DFT results

ScPb3 (space group Pm-3m) by r2SCAN meta-GGA => mass density 10.12 g/cm³, formation energy with respect to competing phases 97 meV per atom, crystal binding energy relative to isolated atoms 3.28 eV/atom, D(E_F) 0.71 per eV per atom